Calculated properties

Within r2SCAN+rVV10, the reaction Si-O + H2 → Si-H + H-O of one molecule with one Si-O bond in normal-density SiO2 continuous random network generated by bond switching (molecular precursor state at one 122° Si–O–Si bridge selected for a low transition state, bond to be broken 1.62 Å, 4 O on the attacked Si, 2 Si on the leaving O) (remark: the glass is a bond-switching model) is found to have a Bader charge on Si at the site of attack of 3.26 e, a Bader charge on the leaving O atom of -1.61 e, a q_Bader(attacking H of the molecule) of 0.00 e and a Bader charge of the transferred hydrogen of 0.01 e.
The reaction Si-O + H2O → Si-OH + H-O of one molecule with one Si-O bond in TiSi2O6 glass (in the reactant complex for cleavage of one typical Si–O bond (length 1.61 Å, Si–O–Si angle 134°, Si center bound to 4 O, departing O to 2 Si)) was studied in r2SCAN+rVV10 (remark: a learned potential made the glass; other bonds change too), where its Bader charge on Si at the site of attack equals 3.25 e, its Bader charge on the leaving O atom equals -1.62 e, its AIM charge on the oxygen atom from the reactant molecule equals -1.31 e and its Bader charge of the transferred hydrogen equals 0.68 e.